Calculated properties

Within DFT-PBEsol, AgCd$_{2}$AlTe$_{4}$ [I-42m, tetragonal] (-1.5% equibiaxial strain in (001)) is found to have a minimum optical phonon frequency ω$_{min}$ at the Γ point (imaginary modes negative) of 32.17 cm^-1.
Within PET-OMat-S (machine-learned potential), Ti$_{2}$NbSi$_{2}$ [P4/mbm, tetragonal] (+1.5% strain applied along the [110] axis) is found to have a minimum optical phonon frequency ω$_{min}$ at the Γ point (imaginary modes negative) of 130.4 cm^-1.
B1 cadmium(II) selenide (+2% equibiaxial strain in (001)) was studied in DFT-HSE06, where its minimum optical phonon frequency ω$_{min}$ at the Γ point (imaginary modes negative) equals 40.33 cm^-1.
Within DFT-PBEsol, ordered Hf$_{0.5}$Ti$_{1.5}$N [Amm2, orthorhombic] is found to have a minimum optical phonon frequency ω$_{min}$ at the Γ point (imaginary modes negative) of 65.85 cm^-1.